Zn2Al3InO8 (R-3m) by r²SCAN+D4 => V/N 10.1 Å³/atom
V2CuS4 (Imm2), at 10 GPa by MACE-MPA-0 (machine-learned potential) => V/N 15.0 Å³/atom
Zn2Hg4Se5Te (P3m1), +3% equibiaxial strain in (10-10) by SOGGA => V/N 28.0 Å³/atom
Ga5N3As2 (R3m), at 2.5 GPa by r²SCAN => V/N 15.1 Å³/atom